Simulation summary

1. rock salt lithium iodide(110) slab, 6.3 Å slab: LDA (VWN) (remark: doubtful: it includes the strain energy of another functional's geometry) γ_surf 0.33 J m⁻²
2. Y3IrPd2Al3 in P-62m, (10-10) surface, 6.0 Å film: r2SCAN meta-GGA γ_surf 1.35 J m⁻²
3. Hf2Ti2BiSb in I4mm, (100) surface, 4.0 Å film: DFT (PBEsol) γ_surf 1.63 J m⁻²
4. TaMn2Co3(010) slab in #65, 6.2 Å slab: MACE-MPA-0 (machine-learned potential) γ_surf 2.10 J m⁻²
5. InSn(001) slab in #59, 13.4 Å slab: DFT-LDA (remark: doubtful: it includes the strain energy of another functional's geometry) γ_surf 0.44 J m⁻²
6. HfZn2Ga2 in Cmcm, (001) surface, 7.7 Å film: DFT (PBEsol) γ_surf 1.67 J m⁻²
7. NaO (sodium peroxide) in #71, (100) face, 12.5 Å slab: HSE06 hybrid DFT γ_surf 0.65 J m⁻²
8. PdSn(10-10) slab in #194, 7.1 Å slab: optB88-vdW (remark: doubtful: it includes the strain energy of another functional's geometry) γ_surf 0.99 J m⁻²
9. Al3B2As5(100) slab in #44, 7.4 Å slab: r²SCAN+D3(BJ)+SOC (remark: doubtful: it includes the strain energy of another functional's geometry) γ_surf 0.96 J m⁻²
10. Ta8Ag(110) slab in #139, 13.6 Å slab: PET-OMAD-S (machine-learned potential) γ_surf 2.84 J m⁻²
11. NpPd2Ge2(100) slab in #139, 8.2 Å slab: r2SCAN meta-GGA (remark: doubtful: it includes the strain energy of another functional's geometry) γ_surf 1.24 J m⁻²
12. Fe3AlSi2(110) slab in #123, 7.8 Å slab: r2SCAN meta-GGA γ_surf 2.06 J m⁻²
13. Ir2RhCo3(11-20) slab in #156, 7.9 Å slab: r2SCAN meta-GGA (remark: doubtful) γ_surf 2.55 J m⁻²
14. RuSn4(010) slab in #68, 11.8 Å slab: DFT (PBEsol) γ_surf 0.72 J m⁻²
15. MnAu2Sn6(001) slab in #71, 14.3 Å slab: HSE06 hybrid DFT (remark: doubtful: it includes the strain energy of another functional's geometry) γ_surf 0.53 J m⁻²
16. HfZr2N in Cmc21, (100) surface, 4.8 Å film: rev-vdW-DF2 (remark: doubtful: it includes the strain energy of another functional's geometry) γ_surf 2.24 J m⁻²